First-principles data

formula	symmetry	system	functional	remark	result
RhNaS<sub>2</sub>	P-3m1, trigonal	-	HSE	-	theoretical lowest direct bandgap 2.295 eV; hole conductivity effective mass (directional harmonic mean) 1.496 m0
PdMoTiHf	P4mm, tetragonal	(1 1 0) facet, 4.6 Å film	r2SCAN+rVV10	-	vacuum work function 4.28 eV
FeMnBr<sub>4</sub>	R-3m, rhombohedral	Cl replacing Br (next to 3 Mn), 1 in 16	rVV10	doubtful	substitutional energy -0.34 eV
MgY2HfO6	R3	neutral Hf interstitial, 40-atom cell, from the pure elements	MACE-MPA-0 (machine-learned potential)	doubtful	E<sub>f</sub> 4.73 eV
ordered CdSe<sub>0.2</sub>S<sub>0.4</sub>Te<sub>0.4</sub>	Cm, monoclinic	-	Stillinger-Weber (force field)	-	bulk modulus 51 GPa
In<sub>2</sub>Te<sub>3</sub>	R-3c, rhombohedral	(10-11) facet, 9.2 Å film	SevenNet-l3i5 (machine-learned potential)	doubtful: the cells may differ in a second way, such as a distortion that only some of them made, so their differences needn't come from the stated change	surface energy γ -0.08 J/m²
NiIr	R-3m, rhombohedral	-	PBEsol+SOC	-	electronic density of states near the Fermi level (within about 0.2 eV) 1.504 states/eV per atom
Bi<sub>2</sub>Sn<sub>6</sub>Pd	P31m, trigonal	neutral Bi self-interstitial, 27-atom cell, from the pure elements	OFR2	doubtful: it includes the strain energy of another functional's geometry	E<sub>f</sub> 0.72 eV
GaMo<sub>4</sub>GeC<sub>2</sub>	P-6m2, hexagonal	(11-20) facet, 7.7 Å film	HISS	-	vacuum work function 4.20 eV
In5PAs4	I4/mmm	(100) surface, 7.9 Å film	optPBE-vdW	doubtful	electronic density of states near the Fermi level (within about 0.2 eV) 0.507 states/eV per atom
GdSi	Pnma, orthorhombic	(0 1 0) facet, 7.7 Å film	HSE	-	electronic density of states near the Fermi level (within about 0.2 eV) 0.283 states/eV per atom; spin polarisation in the vicinity of the Fermi level 61.91 %; maximum spin magnetic moment on a single atom 7.312 μ_B
Co<sub>2</sub>SrN<sub>2</sub>	I4/mcm, tetragonal	neutral Sr monovacancy, 30-atom cell, from the pure elements	r²SCAN	-	E<sub>f</sub> 3.83 eV